Calculated properties

When In1 Li1 (Fd-3m, no. 227) is calculated with DFT-PBEsol, the formation energy is -0.31 eV per atom.

We ran SCAN on B1 N2 Sc1 (P-4m2, no. 115) and found that its formation energy is -0.87 eV per atom.

We ran rev-vdW-DF2 on Li2AgAl (F-43m) and found that its formation energy is -0.25 eV per atom.

When Pt1 S1 Se1 (P3m1, no. 156) (P3m1 order with 25% unlike pairs) is calculated with DFT (LDA) (remark: doubtful: it includes the strain energy of another functional's geometry), the formation energy is -0.50 eV per atom.

We ran DFT-PBEsol on Ru1 S4 Sn1 (Cmmm, no. 65) and found that its formation energy is -0.20 eV per atom.

When In2Ga3AlP6 (Cm) is calculated with DFT-PBEsol, the formation energy is -0.35 eV per atom.

We ran rSCAN on aluminum orthotantalate (AlTaO4) (P-4m2, no. 115) and found that its formation energy is -2.99 eV per atom.

We ran PBE+rVV10L on Ir3 Ru1 Si8 (Cmmm, no. 65) (remark: doubtful: it includes the strain energy of another functional's geometry) and found that its formation energy is -0.43 eV per atom.

As measured, Co1 Pt1 (P4/mmm) has a formation enthalpy of -26.8 kJ/mol (ordered). We ran rSCAN on Co1 Pt1 (Pmma, no. 51) (remark: doubtful: it includes the strain energy of another functional's geometry) and found that its formation energy is -0.13 eV per atom.

When ordered Cs0.5K0.5GeBr3 (Pm, no. 6) is calculated with PET-OMAD-S (machine-learned potential), the formation energy is -1.18 eV per atom.

When B6 Sb1 (R-3m, no. 166) is calculated with DFT-PBE, the formation energy is 0.03 eV per atom.

When ordered Hf0.25Zr0.25Ti0.5O2 (Cmm2, no. 35) is calculated with SevenNet-0+D3(BJ) (machine-learned potential), the formation energy is -3.28 eV per atom.